Computed values

BaSrHf2O6 (space group P4/mmm), +1.6% biaxial strain in the (110) plane, other dimensions held by DFT (PBEsol) (remark: doubtful) -> hole mass (harmonic mean over directions) 1.321 m_e
ordered W0.5Mo0.5Se1.25Te0.75 (space group P3m1), +1.2% [11-20]/[1-100] shear strain by DFT (LDA) (remark: doubtful: the gap is so narrow that the bands may be inverted) -> hole mass (harmonic mean over directions) 1.209 m_e
H12CuPbN2O6 (space group P-1) by r2SCAN+D3(BJ) (remark: doubtful) -> hole mass (harmonic mean over directions) 3.290 m_e
SnGe2O6 (space group C222) by DFT (PBE) (remark: doubtful) -> hole mass (harmonic mean over directions) 3.730 m_e
AlB3N4 (space group Imm2), at p = 6 GPa by GLLB-SC (remark: doubtful) -> hole mass (harmonic mean over directions) 1.298 m_e
AlIn2PAs2 (space group Cm), [010] axis strained uniaxially by +0.8% by DFT (LDA) -> hole mass (harmonic mean over directions) 0.123 m_e, energy relative to the unstrained cell 0.393 meV/atom, uniaxial stress, positive in tension 0.732 GPa
Ga2BSbAs2 (space group P3m1) by DFT (PBEsol) -> hole mass (harmonic mean over directions) 0.127 m_e, shear modulus (Hill average) 52.17 GPa, Young's modulus (Hill average) 127.9 GPa, elastic constant C11 154.1 GPa, elastic constant C12 41.50 GPa
MgPbSSe (space group P3m1) by GLLB-SC -> hole mass (harmonic mean over directions) 0.470 m_e
Mo3WS8 (space group Pmm2), +1.6% biaxial strain in the (010) plane, other dimensions held by PBE+D3(BJ) -> hole mass (harmonic mean over directions) 0.657 m_e, energy relative to the unstrained cell 7.379 meV/atom, mean in-plane stress, positive in tension 4.375 GPa
AlInO3 (space group I4/mcm) by DFT (PBE) (remark: doubtful) -> hole mass (harmonic mean over directions) 2.433 m_e
TaNbP2O10 (space group Pm) by PBEsol+U -> hole mass (harmonic mean over directions) 2.708 m_e
orthorhombic GeSe, [001] axis strained uniaxially by -0.75% by r2SCAN+rVV10 (remark: doubtful) -> hole mass (harmonic mean over directions) 1.202 m_e